First-principles data

With DFT-r2SCAN, we obtain for rhombohedral CoNi2IrAl4 (R-3m) an absorption of a small sphere in water (400 to 700 nm) of 20 μm²/μm³ and an absorption of a small sphere in water (700 to 1350 nm) of 6.7 μm²/μm³.

With r²SCAN+U, we obtain for monoclinic NiRhO4 (P2/m) an absorption of a small sphere in water (400 to 700 nm) of 25 μm²/μm³ and an absorption of a small sphere in water (700 to 1350 nm) of 7.8 μm²/μm³.